Calculated properties

We ran rev-vdW-DF2 on MoF6 adsorbed on Mo(321) precovered with 5.4 CH3 per nm² (1.11 nm² cell) (remark: it may split as it lands) and found that its shortest Mo(adsorbate)–Mo(surface) bond length is 2.52 angstrom, its d(F_ads–Mo_surf), shortest is 2.13 angstrom and its longest intra-adsorbate Mo-F bond length is 2.36 angstrom. When MoI4 adsorbed on the Si-terminated Mo3Si(110) surface pre-covered by 17.7 Mo nm⁻² (1.35 nm² of surface per periodic cell) is calculated with rev-vdW-DF2 (remark: an adsorbed state may be short-lived; it may split as it lands), the shortest Mo(adsorbate)–Mo(surface) bond length is 2.21 angstrom, the d(I_ads–Mo_surf), shortest is 2.78 angstrom and the longest intra-adsorbate Mo-I bond length is 3.05 angstrom.